Calculated properties

Task: estimate the DFT (r2SCAN) result for tetragonal ScCr$_{2}$Pd$_{9}$ (P4/mmm) (remark: not the ground state).
Answer: density of states within about 0.4 eV of the Fermi energy 1.001 states/eV per atom, spin polarization near the Fermi level 35.67 % and largest on-site spin moment 3.454 Bohr magnetons